At the r²SCAN level, Ca2MgIr2In3 (Cm) shows a C44 of 56.1 GPa, a C55 of 33.4 GPa, a C66 of 32.3 GPa, a C15 of 0.9 GPa, a C25 of 3.0 GPa and a C35 of 2.9 GPa.
According to r²SCAN, tetragonal HfIr₂ (I4₁/amd) has a D(EF) of 0.54 per eV per atom.